Within B3LYP-D4/C-PCM with 12 explicit outer waters, the [WO2Cl2(OH)(H2O)]⁻ anion in water (octahedral, S = 0) is found to have a mean bond length ⟨W–Cl⟩ of 2.566 angstrom, a mean W–oxo bond distance of 1.738 angstrom, an average tungsten–hydroxide bond distance of 1.908 angstrom, a d_avg(W–OH₂) of 2.284 angstrom, a H-bond count with outer waters (solute as donor) of 3 and a number of H-bonds accepted from outer-shell waters of 5.